compound; space group; case; functional; remark; surface energy [J/m2]
La2AsSb; P4/mmm; (110) surface, 18.9 Å film; PBEsol+D3(BJ); doubtful: it includes the strain energy of another functional's geometry; 0.89
Br5 P1 Rb2; I4mm, #107; (100) facet, 7.7 Å film; r2SCAN meta-GGA; -; 0.09
In3 Pt1 Sc4; P4/mmm, #123; (110) facet, 4.6 Å film; MACE-MPA-0 (machine-learned potential); -; 0.93
Ru1 Sn4; Ccce, #68; (110) facet, 8.2 Å film; PET-OMAD-S (machine-learned potential); -; 0.84
Bi1 Hf1 Zr1; I4mm, #107; (110) facet, 5.3 Å film; HSE06 hybrid DFT; doubtful: it includes the strain energy of another functional's geometry; 1.07
barium zinc oxide (BaZnO2); Pna21, #33; (100) facet, 12.6 Å film; r2SCAN meta-GGA; -; 0.54
Br5 Fr4 Rb1; Immm, #71; (001) facet, 12.8 Å film; PET-MAD-S 1.6+D3(BJ) (machine-learned potential); -; 0.24
HfTiMoNi; P4mm; (110) surface, 11.2 Å film; PET-OMat-S (machine-learned potential); -; 1.96
Ru1 Ti2; I4/mmm, #139; (100) facet, 4.6 Å film; vdW-DF-cx; doubtful: it includes the strain energy of another functional's geometry; 3.14
Al3 Ge2 Ni1 Y3; P-62m, #189; (10-10) facet, 17.9 Å film; HSE12s; doubtful: it includes the strain energy of another functional's geometry; 1.16
ordered LaTe0.75S0.25; R-3m, #166; (11-20) facet, 8.7 Å film; r²SCAN+rVV10; doubtful: it includes the strain energy of another functional's geometry; 0.96
Ca3 Ga4 Mg2; C2/m, #12; (110) facet, 12.4 Å film; HSE06 hybrid DFT; doubtful: it includes the strain energy of another functional's geometry; 0.86
Al3 Nb1 Ni2; P4/mmm, #123; (110) facet, 4.0 Å film; r2SCAN meta-GGA; -; 1.87
Co1 Mo1 Nb1 Ti1; Imm2, #44; (010) facet, 8.5 Å film; r2SCAN meta-GGA; -; 2.33
In2 Mg2 Sr1 Zn2; R-3m, #166; (11-20) facet, 6.9 Å film; PET-MAD-S 1.6 (machine-learned potential); -; 0.74
Nb5 V1 W4; P4/mmm, #123; (101) facet, 12.5 Å film; DFT (PBEsol); -; 3.43
Ir5 Ta1; Cmmm, #65; (100) facet, 7.7 Å film; MACE-MPA-0 (machine-learned potential); -; 2.84
Al1 Ga2 N3; C2221, #20; (110) facet, 12.7 Å film; DFT (PBEsol); -; 3.50
Ca1 Cu1 Sb1; P63/mmc, #194; (11-20) facet, 6.6 Å film; r²SCAN+SOC; -; 0.98
Cs3AuGe4; Pmmn; (100) surface, 10.7 Å film; HISS; doubtful: it includes the strain energy of another functional's geometry; 0.29
O6 Pb1 Ra2 Te1; Fm-3m, #225; (110) facet, 12.3 Å film; r2SCAN meta-GGA; doubtful: the cell isn't fully relaxed; 0.66
In6PSb5; C2; (100) surface, 6.8 Å film; DFT-LDA; doubtful: it includes the strain energy of another functional's geometry; 0.59
Ta2Ge; Pnma; (100) surface, 6.8 Å film; HSEsol; doubtful: it includes the strain energy of another functional's geometry; 3.31
Pd6CuGa5; P2/m; (001) surface, 12.3 Å film; PET-MAD-S 1.6 (machine-learned potential); -; 1.20